r²SCAN+U predicts that NbVO4 (P2/c) (at 600 K) has a lattice thermal conductivity (a) of 5.3 W/(m K), a lattice thermal conductivity (b) of 3.9 W/(m K) and a lattice thermal conductivity (c) of 6.7 W/(m K).
r²SCAN gives monoclinic silicon diphosphate (#14) a highest phonon frequency of 1331 cm-1, a highest longitudinal phonon frequency at gamma of 1331 cm-1, a mean phonon frequency of 590 cm-1, a Debye temperature of the mean phonon frequency of 1131 K, a widest phonon gap of 163 cm-1 and a zero point energy of 109.7 meV/atom.
r²SCAN predicts that YBi2InO6 (yttrium bismuth indium oxide) (#14) has an isochoric specific heat at 298 K of 0.294 J/(g K).
HSE06 with spin–orbit coupling gives electrons in LaYZr2O7 (Imma) a Seebeck coefficient at 300 K (doping 1e+18 per cm³) of -457 μV/K, a Seebeck coefficient at 300 K (doping 1e+19 per cm³) of -263 μV/K, a Seebeck coefficient at 300 K (doping 1e+20 per cm³) of -100 μV/K and a Seebeck coefficient at 300 K (doping 1e+21 per cm³) of -24 μV/K.
r²SCAN predicts that α-dirubidium oxalate (remark: without LO-TO splitting) has a highest zone-center phonon frequency of 1607 cm-1.
r²SCAN gives MgZrN2 (magnesium zirconium nitride) (#166) an electron Frohlich coupling of 0.949, an electron polaron binding of 76 meV, an electron polaron mass of 0.47 m_e and a mean longitudinal polar phonon of 79 meV.
r²SCAN predicts that MgMnVS4 (magnesium manganese vanadium sulfide) (#44) (calculated at 300 K) has a frequency below which heat is carried (50%) of 51 cm-1 and a frequency below which heat is carried (90%) of 134 cm-1.
HSE06 with spin–orbit coupling gives electrons in ZnMgSi2P4 (#82) a highest power factor over relaxation time (300 K) of 7.4 ×10¹⁰ W/(m K² s), a highest power factor over relaxation time (600 K) of 24 ×10¹⁰ W/(m K² s) and a highest power factor over relaxation time (900 K) of 48 ×10¹⁰ W/(m K² s).